Simulation summary

Ba4SiGeO4Se4 in Pm / DFT-r2SCAN / m_e* 0.50 m₀
ZnNb2 in #139 / MS-PBEl / formation energy per atom 0.0 eV atom⁻¹
BaCaPF in P4/nmm / BEEF-vdW / elastic stiffness coefficient c33 43.01 GPa / elastic stiffness coefficient c44 6.93 GPa / Poisson's ratio (Voigt–Reuss–Hill average) 0.328 / speed of sound (longitudinal, polycrystalline) 3.808 km s⁻¹ / speed of sound (shear waves, polycrystal) 1.926 km s⁻¹ / Debye temperature Θ_D from the average sound velocity 215.3 K
Li2RbCs3P2 in #6, uniaxially strained by +3% along [100], zero transverse strain / rev-vdW-DF2 / theoretical bandgap 0.8 eV
AuRb2H5 in #107, biaxial ε_∥ = +3.6%, (001) plane / QSGW / theoretical E_g (direct) 4.451 eV
NiAu in #221 / DFT-PBEsol / V/N 14 A^3/atom
Zn2MgSeTe2 in #156, uniaxially strained by +1.2% along [0001] / MS-PBEl / strain energy per atom 0.659 meV/atom / longitudinal stress in uniaxial tension (+) or compression (−) 0.617 GPa
CaSr3Te4 in #65 / DFT-r2SCAN / ω_max(Γ) of the simulation cell 176.9 cm-1
Zr2As in I4/mmm, +2% uniaxial strain along [001] / DFT-r2SCAN / V/N 20 A^3/atom
BaAs2Sb in #12 / HLE17 / m_e* 0.38 m₀
MgPtPd2 in P4/mmm / MS1 / theoretical bandgap 0.0 eV
RbTaSBr4 in C2 / rVV10 / B_0 16 GPa